Task: estimate the PBE0-D3(BJ)/SMD//B3LYP-D4 result for the aqueous cleavage of the Si-N bond of Si(OSi(OH)3)(OH)2-NHSiH3 (a cluster model of nitride with silica on it) by HF with HCl (associative mechanism, 3 additional explicit waters, preformed etchant complex at 1 mol/L) (remark: this method missed its lab check).
Answer: G_rel of the reactant complex (RC) at 25 °C, with the infinitely separated reactants set to zero -6.4 kJ/mol, activation free energy ΔG‡ from the isolated reactants to TS1 at 25 °C (H transfer with formation of the Si-F bond) 14.6 kJ/mol, ΔG(separated reactants → intermediate adduct) at 25 °C -28.8 kJ/mol, free energy of the second transition state (Si–N bond breaking) relative to the isolated reactants at 25 °C -4.5 kJ/mol and ΔG of the product complex vs. separated reactants (25 °C) -73.6 kJ/mol

Q: What does HSE06 on r2SCAN geometries give for a Ga atom (bonded to 4 O; 3.83 Å from the defect) at interstitial H (charge -1; as a hydroxyl; nearest metals Ga at 2.4 Å, Zn at 2.5 Å, Zn at 2.6 Å, Zn at 2.6 Å and Ga at 2.7 Å) in a-GaZnO (Ga:Zn = 2:1) (remark: such values missed their lab check; a learned potential made the glass; metals trap two of the electrons; includes a lasting rearrangement of the glass)?
A: The ⁷¹Ga QCC (C_Q) is 18.7 MHz.

Task: estimate the rev-vdW-DF2 result for the C adatom on the mixed Si/Ti-terminated Ti5Si3(0001) surface (C at its most stable site, 2.1 atoms/nm²).
Answer: vibrational wavenumber of C in the frozen host (lowest of its three modes) 239 cm^-1, frequency ν of the second stiffest of the three localized C modes with the host held fixed 657 cm^-1 and vibrational wavenumber of C in the frozen host (highest of its three modes) 756 cm^-1

Task: estimate the r²SCAN result for a Ga atom (bonded to 4 O; 3.86 Å from the defect) at an O vacancy holding one H (charge +1; as H on metal; the missing O was bonded to 1 In and 2 Ga; nearest metals Ga at 1.8 Å, Ga at 1.9 Å, In at 2.1 Å, Ga at 3.0 Å and Ga at 3.3 Å) in amorphous In-Ga oxide (In:Ga = 1:2) (remark: such values missed their lab check; a learned potential made the glass).
Answer: ⁷¹Ga QCC (C_Q) -20.6 MHz and quadrupole asymmetry parameter η 0.59

Q: What does HISS give for an O vacancy near the interface of amorphous Al2O3 on amorphous InGaZn4O7 (0.4 Å into the amorphous Al2O3 from interface 2) (remark: one site in one model; a metastable level in HSE06; the defect moves or rebonds away from this site; the same calculation in HSE06 missed its lab check)?
A: The Et − Ev (+1/0), a-InGaZn4O7 is 3.00 eV.

Q: What does HSE06-D3(BJ)//r2SCAN+rVV10 give for the etch step *OH + *OH → *O + H2O(g) (H2O forming from OH and a neighbouring OH; once the site has reacted with 2 HCl) on clean rutile-type GeO2(110) (in-plane cell area of 1.07 nm²) (remark: not checked against measurements; sensitive to the slab's thickness; the initial surface may have a lower form)?
A: The reaction barrier is 2.25 eV and the reverse barrier from the adsorbed products is 0.79 eV.

Q: What does r2SCAN+rVV10 give for layered hexagonal phase of GaN containing strontium at 16.7% and germanium at 16.7% of the cation sites, constrained to stay flat (no applied stress, one SQS realization with cell contents Ga32Sr8Ge8N48)?
A: The mean Bader net atomic charge on gallium is 1.62 e, the mean Bader net atomic charge on strontium is 1.45 e, the mean Bader net atomic charge on germanium is 2.02 e and the mean Bader net atomic charge on nitrogen is -1.66 e.

Q: What does ωB97M-V/C-PCM//B3LYP-D4 give for the aqueous-phase oxidation of GeH2(OH)-SGeH3 (a model cluster for GeS2) with H2O2 at the Ge-S bond (stepwise oxidative pathway, 1 M etchant, 3 added explicit waters) (remark: this method missed its lab check; probably too high, as this functional overestimates saddles with a long O-O bond)?
A: The relative Gibbs free energy of TS1 vs. separated reactants (S–O formation with O–O cleavage, 25 °C) is 154.4 kJ/mol.